crystal & functional & remark & energy difference E(surface bonds broken) − E(lowest intact form) [eV] \\
\hline
Au_3 cluster on the clean InP(110) surface & r2SCAN+rVV10 & this method missed its lab check; reactions weren't searched for, so a lower one may exist & 0.08 \\